Calculated properties

At the PBE level, rhombohedral SnTiCdMgO$_6$ (R3) (remark: doubtful: it includes the strain energy of another functional's geometry) shows an excess enthalpy over a mechanical mixture of R3 Cd$_2$TiSnO$_6$ and R3 Mg$_2$TiSnO$_6$ of 8.314 meV/atom.